When TaNi2Te2 [Pnma] is calculated with phonons alone in r2SCAN, at 300 K, the r2SCAN electron mean free path at room temperature is 4.1 nm.